B2 rhodium aluminide, r2SCAN-relaxed structure | LAK | product ρλ of resistivity and mean free path (constant mean free path): 17.9 ×10⁻¹⁶ Ω m²
bare Pt(111) surface, tetrakis(dimethylamido)hafnium adsorbed on a full inhibitor layer of (dimethylamino)trimethylsilane (bound by SiMe3(NMe2) → SiC5H14N* + ½ H2; 1.8 per nm²), less one molecule per cell,, surface cell area 1.67 nm² | transition-state theory on optB88-vdW//r2SCAN+rVV10 (remark: not checked against measurements; with estimated vibrations) | Arrhenius activation energy of molecular desorption (250 °C): 2.93 eV | log10 of the rate constant of molecular desorption in s⁻¹ (150 °C): -11.9 | log10 of the rate constant of molecular desorption in s⁻¹ (250 °C): -5.2 | log10 of the rate constant of molecular desorption in s⁻¹ (350 °C): -0.7
BN (F-43m), P on B's site, charge +2, no free-carrier scattering, 1e20 defects/cm³ | PBEsol (partly with r2SCAN force constants) + T-matrix and Boltzmann transport (remark: the same calculation in r2SCAN missed its lab check on dopants that give free carriers; the defect's scattering is probably a little low) | lattice thermal conductivity at 300 K (free paths limited by boundaries to 20 nm): 59.5 W/(m K) | lattice thermal conductivity at 300 K (free paths limited by boundaries to 100 nm): 155 W/(m K) | lattice thermal conductivity at 300 K (free paths limited by boundaries to 1000 nm): 317 W/(m K)
pristine Mo(110), surface Mo atom (bonded to H and 10 Mo, and to C and Si of the adsorbate; 0.1 Å above the adsorbate-free surface's top heavy atom; one of 2 alike) beside the adsorbed product of the step SiHMe3 → SiMe3* + H*, coverage 0.89 × 10¹⁴ cm⁻² | r2SCAN ΔSCF on r2SCAN+rVV10 geometries (remark: its lab check passed, but had no case like this; the product may have lower forms) | core-level Mo 3d5/2 binding energy (from the Fermi level, calibrated to one measured line): 227.82 eV | core-level Mo 3d5/2 binding-energy shift (relative to the substrate's own line): -0.07 eV | initial-state part of the Mo 3d5/2 shift (relative to the substrate's own line): 0.05 eV | final-state (screening) part of the Mo 3d5/2 shift (relative to the substrate's own line): -0.12 eV
SiF$_{2}$(ads) on β-Si$_{3}$N$_{4}$(0001), surface termination 6.0 NH$_{2}$/nm² + 6.0 NH/nm², associative (non-dissociative) adsorption at 0.67 nm⁻² | r2SCAN+rVV10 (remark: at best metastable, as a reacted form is lower in r2SCAN+rVV10) | shortest bond from adsorbate Si to surface N: 1.97 Å | largest change in Si-F bond length on adsorption: 0.060 Å
reaction Al(N(CH3)2)(Cp)* → Al(N(CH3)2)* + (Cp)* on Al-terminated Al3Ti(110) | r2SCAN+rVV10//rev-vdW-DF2 (remark: this method puts whole depositions too far uphill) | reaction energy (each species adsorbed separately): 0.92 eV
bare W(110) surface, reaction aniline → NHPh* + H* (by N-H scission), surface cell area 1.13 nm² | r2SCAN+rVV10 (remark: not checked against measurements) | reaction energy (from the separated reactants to the adsorbed products, with the surface annealed): -3.94 eV
Si(110) slab with H atoms on the remaining surface sites, band of the bend of SiH bonded to three Si (4 modes per cell) at the reacting site after the step SiH2Cl* → SiH* + HCl(g) (at two bonded surface atoms (Si-SiH2Cl and Si-H)), 1.3 nm² surface cell | r2SCAN+rVV10 (remark: not checked against measurements; this method's intensities are noisy on Si and Ge, and weak ones by twofold or more; the product may have lower forms) | infrared intensity (per cell, field normal to the surface): 1.5 km/mol
α-cristobalite SiO2(101) with 4.9 single silanols per nm², reaction O-H* + SiMe3(OEt) → O-SiMe3* + EtOH (first ligand exchange), 1.63 nm² cell | ωB97M-V//r2SCAN+rVV10 (remark: r2SCAN+rVV10 missed its lab check on barriers) | activation barrier (from the adsorbed state): 1.24 eV | transition-state energy (relative to the separated reactants): 0.37 eV | reverse barrier (from the adsorbed products): 1.70 eV | overall barrier (largest rise from any state to a later one, desorption included): 1.24 eV
gaseous Ta(NEt2)3⁺, doublet, cation of: tris(diethylamido)tantalum | ωB97X-D3(BJ) | Ta-N distance (center to ligand): 1.928 Å | N-Ta-N angle: 119 degrees
gallium(III) nitride (GaN), substitutional Na impurity at the Ga site (NaGa), total spin moment of 1 μB in the -1 charge state and 0 μB in the -2 charge state | DD-r2SCAN | mass-weighted displacement ΔQ between the charge states (-1/-2): 1.69 amu^½ Å | largest displacement of an atom between the charge states (-1/-2): 0.11 Å
tetragonal Pd$_{5}$TlAs (#123), r2SCAN-relaxed structure | LAK | product ρλ of resistivity and mean free path (constant mean free path, along a): 36.5 ×10⁻¹⁶ Ω m² | product ρλ of resistivity and mean free path (constant mean free path, along c): 27.5 ×10⁻¹⁶ Ω m² | product ρλ of resistivity and mean free path (constant mean free path, from the conductivity's mean over directions): 32.9 ×10⁻¹⁶ Ω m²
a-InGaZnO$_{4}$ (cooling rate 270 K/ps), Zn atom (neighbours O at 1.96, 2.00 and 2.06 Å; H at 1.59 Å; nearest metal In at 3.05 Å; 1.59 Å from the defect) at an O vacancy holding two H (charge 0; as two H on metals; the missing O was bonded to 2 In and 2 Zn; nearest metals Zn at 1.8 Å, Zn at 2.0 Å, In at 2.2 Å, Ga at 3.4 Å and Ga at 3.5 Å) | r2SCAN (remark: not checked against measurements; a learned potential made the glass; includes a lasting rearrangement of the glass; with the core hole its sign may differ) | initial-state Zn 1s binding-energy shift (relative to its element's mean in the defect-free film): 0.43 eV | initial-state Zn 1s binding-energy shift (relative to the same atom without the defect): 0.42 eV
GaAl7N8 (Cm), B on N's site, an ordered alloy, on the 4b site with 3 Al + 1 Ga neighbours at a mean 1.90 Å | r2SCAN with HSE06 band edges (remark: such peaks were too low in GaN) | emission peak if radiative (hole capture at charge -1): 2.17 eV
Sr-deficient SrTiO$_{3}$ perovskite (1 Sr vacancy and 2 H on interstitial sites per 4 f.u.), lowest-energy config. found, stress = 0, SG Cm, pseudocubic a ≤ b ≤ c | LDA (remark: not checked against measurements; omits the quantum motion that keeps real SrTiO3 non-polar; includes local shifts around the defects) | mean polar displacement of Ti along a: 0.008 Å | mean polar displacement of Ti along b: 0.144 Å | mean polar displacement of Ti along c: 0.000 Å
amorphous oxide with a metal composition of In:Ga:Zn = 2:2:1, In atom (bonded to 5 O; 2.35 Å from the defect) at interstitial H (charge +1; as a hydroxyl; nearest metals In at 2.3 Å, In at 2.6 Å, In at 2.7 Å, In at 2.7 Å and Ga at 3.0 Å) | HSE06 on r2SCAN geometries (remark: such values missed their lab check, which had only other elements; a learned potential made the glass; includes a lasting rearrangement of the glass) | quadrupole coupling C_Q of ¹¹⁵In: 106 MHz